Calculated properties

| crystal | case | functional | nearest-neighbour Al–Rh spacing (minimum) [Å] | net atomic charge of the Al solute from Bader analysis [e] | change in grain boundary normal expansion with respect to the clean boundary [Å] |
|---|---|---|---|---|---|
| Al at the Σ3(111)[1-10] coherent twin boundary in fcc Rh | substituted for Rh, areal solute concentration 5.33 atoms/nm² | r2SCAN | 2.66 | 2.11 | -0.01 |